Task: estimate the LAK on r2SCAN geometries result for a Zn atom (bonded to 4 O; 2.72 Å from the defect) at an O vacancy holding one H (charge -1; as H on metal; the missing O was bonded to 1 In, 1 Ga and 1 Zn; nearest metals Zn at 1.5 Å, Ga at 1.9 Å, In at 2.2 Å, Zn at 2.7 Å and In at 3.1 Å) in InGaZnO4 (amorphous, low density, 5.24 g/cm³) (remark: such values missed their lab check; a learned potential made the glass; metals trap two of the electrons, and in HSE06 such forms are almost never as stable as charge +1).
Answer: quadrupole coupling C_Q of ⁶⁷Zn 20.7 MHz